Computed values

| crystal | symmetry | system | theory | result |
|---|---|---|---|---|
| AuHfNi₄ | F4̄3m, no. 216 | - | RPA@r²SCAN | enthalpy of formation -0.39 eV atom⁻¹ |
| Fe₂NaSe₄Tl | C2, no. 5 | fixed NaTlFe₂S₄ cell | PBE0 | net magnetization 0.00 μ_B/atom |